First-principles data

Q: What does r2SCAN meta-GGA give for an In DB (neighbors: 2 P, 1 O) near the HfO2/InP(001) interface (In-terminated InP) (0.9 Å into the InP from interface 2, the lower cation-terminated (001) face of InP against HfO2, total charge +1, reaction: In-H + H on an anion → bare In + H2) (remark: one path at one site in one model; not checked against measurements)?
A: The relative TS energy (reference: neutral dangling bond alone + H2 gas + hole at Ev of InP) is -0.85 eV and the relative energy of the final state (zero = isolated neutral dangling bond + H2 gas + hole at EV of InP) is -1.63 eV.